At the r2SCAN+rVV10 level, C2 Cu1 N3 (Cmcm) shows an energy above the ground-state hull of 346 meV per atom, a cohesive energy Ec of 5.33 eV/atom and a theoretical density of 2.83 g cm⁻³.